With r2SCAN+rVV10, we obtain for As₄S₄TeSe (space group Imm2, no. 44) (+3% [100] uniaxial strain) a calculated lowest direct band-gap energy E_dir of 1.830 eV.